formula	case	theory	remark	result
MeCHO adsorbed on β-Si3N4(0001) with 6.0 NH2 and 6.0 NH per nm²	molecular adsorption, coverage 0.67 nm⁻²	r2SCAN+rVV10	at best metastable, as a reacted form is lower in r2SCAN+rVV10	minimum H-bond length, surface N-H···O (H···acceptor distance) 2.26 Å; largest Δd(C-C) on adsorption -0.007 Å; largest change in carbon-oxygen bond length on adsorption 0.006 Å; largest change in carbon-hydrogen bond length on adsorption 0.003 Å
ZrCp(NMe2)3 adsorbed on α-cristobalite SiO2(101) with 4.9 single silanols per nm²	molecular adsorption, coverage 0.61 nm⁻²	r2SCAN+rVV10	at best metastable, as a reacted form is lower in r2SCAN+rVV10	minimum H-bond length, surface O-H···N (H···acceptor distance) 1.43 Å; largest change in zirconium-nitrogen bond length on adsorption 0.120 Å; largest change in zirconium-carbon bond length on adsorption -0.083 Å; largest change in carbon-nitrogen bond length on adsorption 0.024 Å